Computed values

hexagonal GaN, Sr at the Ga position by r2SCAN with HSE06 band edges (remark: further charges may be stable) -> number of unpaired spins in charge state 0 1, number of unpaired spins in charge state -1 0.00
β-RbNdMo₂O₈, Rb-on-Nd antisite, in the growth that favours it most by r2SCAN with HSE06 band edges -> ΔH_f (E_F = E_VBM + E_g/2) 2.59 eV
orthorhombic BiFe(SeO₃)₃(001) in P2₁2₁2₁, top layer Se, then O by r2SCAN+U -> on-site magnetic moment μ of the outermost Fe atoms 3.78 μB
BaGe4O9 in P321, F on O's site, site 6g at 0.11 0.79 0.69, in the growth that favours it most by r2SCAN with HSE06 band edges -> ΔH_f (E_F = E_VBM + E_g/2) 0.34 eV
perovskite SrHfS3 in Pnma, Hf on Sr's site, in the growth that favours it most by r2SCAN with HSE06 band edges (remark: further charges may be stable) -> formation energy at the VBM for charge state +2 -2.67 eV, formation energy at the VBM for charge state 0 1.90 eV
C4H14CdCl4N2 in P21/c, (010) surface, ending in Cl over H, from the bulk band edges by HSE06 -> EA 2.8 eV
trigonal bismuth titanium tantalum oxide (BiTiTaO₆) in P3̄1c, (101̄0) slab, top layer half a plane of Bi₂O₄, then TiTa, from the bulk band edges by HSE06 -> EA 3.0 eV
orthorhombic (H₃O)CdCl₃(101) in Pnma, top layer Cl, then 2 Cl by r2SCAN+rVV10 -> γ_surf 0.3 J/m^2
rutile TiO₂ in P4₂/mnm, vacancy-H pair (V_O–Hᵢ) by HSE06 (remark: sensitive to the host's soft mode; v_O–H_i(+3) may not be converged) -> association energy for Fermi level at the host's own trapped hole's level (positive means attraction) -0.04 eV, association energy for E_F = E_v + E_g/2 (positive means attraction) -0.04 eV
wurtzite AlN in P63mc, Ti on Al's site next to Y on Al's site by HSE06 -> M_tot (q = +1) 0 μB, M_tot (q = 0) 1 μB, M_tot (q = -1) 2 μB
rhombohedral intermetallic CeMg₂Ni₉(101̄1) in R3̄m, top layer half a plane of Ce, then Ni by r2SCAN -> outward relaxation of surface Ce atoms relative to the slab center -0.14 angstrom
Rb2MoO2F4 in Ama2, O vacancy by r2SCAN with HSE06 band edges (remark: further charges may be stable) -> zero-phonon energy for electron capture at a centre of charge +2 3.59 eV, lattice reorganization energy λ (e⁻ capture, initial q = +2) 1.38 eV, avg. phonon energy (e⁻ capture at q = +2) 61 meV, lower bound to the Huang-Rhys S factor for electron capture at a centre in charge state +2 22.8, classical barrier for electron capture by multiphonon emission at a center of charge +2 0.88 eV, PL band maximum ħω_max for radiative capture of a CBM electron in charge state +2 2.21 eV
Al₀.₇₅B₀.₂₅N in P6₃mc, random solid solution by r2SCAN -> ΔE_mix 186.0 meV per atom, alloy interaction parameter 1.984 eV per shared site, D_calc 3.32 g/cm³, V/V_Vegard − 1 1.5 %
columbite-type MgV₂O₆, neutral Mg vacancy, Mg-rich by r2SCAN -> formation enthalpy 9.4 eV
cubic gold niobium telluride (Au₃NbTe₄) in P4̄3m, Sb at the Te position by r2SCAN+rVV10 with HSE06 band edges -> number of unpaired spins in charge state 0 1, number of unpaired spins in charge state -1 0.00
tetragonal copper chromium oxide (CuCr₂O₄) in I4₁/amd, (101) slab, top layer Cr, then Cu and, on the other side, top layer Cu, then 2 O by r2SCAN -> mean surface energy γ 1.73 J/m^2, mean surface stress (f_xx + f_yy)/2 (tension positive) -1.0 N/m